DFT results

| compound | space group | case | functional | remark | principal ¹³C hyperfine coupling constant of smallest magnitude [MHz] | intermediate-magnitude principal value of the ¹³C hyperfine tensor [MHz] | largest-magnitude principal value of the ¹³C hyperfine tensor [MHz] | part of the ¹³C hyperfine constant a_iso due to core-electron spin polarization [MHz] |
|---|---|---|---|---|---|---|---|---|
| cubic diamond (C) | - | hydrogen-sulfur pair (H_{i}–S_{C}), charge 0, spin 1/2, about Cs symmetry, nucleus: C with 4 C at 1.52 to 1.57 Å, 2.48 Å from the atom with the most spin, mean of 2 alike | hybrid DFT (HSE06) | - | 61.2 | 61.9 | 65.0 | 1.24 |
| 4H-SiC | P63mc | Cd on Si's site, 4H polytype, charge -1, spin 1/2, on the hexagonal site of Si, about C1 symmetry, nucleus: C with 4 Si at 1.88 to 1.89 Å, 2.87 Å from the atom with the most spin | hybrid DFT (HSE06) | - | 4.43 | 4.59 | 30.0 | -9.51 |
| HfZrO4 | Pc | C on O's site next to Y on Hf's site, polar orthorhombic phase, Hf and Zr in alternate (001) planes, charge 0, spin 1/2, on the O site with 2 Hf and 2 Zr at a mean 2.19 Å, about C1 symmetry, nucleus: C with 1 O at 1.43 Å, 2 Zr at 2.22 to 2.25 Å, 1 Hf at 2.41 Å and 1 Y at 2.61 Å, part of the defect and with the most spin | hybrid DFT (HSE06) | this charge is never the stable one | -1.07 | -6.83 | 187 | -73.7 |
| monoclinic Ga2O3 | - | sulfur-carbon pair (S_{O}–C_{O}), charge +1, spin 1/2, on the O site with 3 Ga at a mean 1.91 Å and the O site with 3 Ga at a mean 1.91 Å, about C1 symmetry, nucleus: C with 1 S at 1.75 Å and 2 Ga at 1.94 to 2.02 Å, part of the defect and with the most spin | hybrid DFT (HSE06) | this charge is never the stable one | 19.8 | 20.8 | 201 | -70.1 |
| sapphire (Al2O3) | - | carbon-carbon pair (C_{O}–C_{O}), charge -1, spin 1/2, about C1 symmetry, nucleus: C with 1 C at 1.59 Å and 4 Al at 1.92 to 2.13 Å, part of the defect, 1.59 Å from the atom with the most spin | hybrid DFT (HSE06) | - | -16.0 | -17.4 | 41.2 | -20.2 |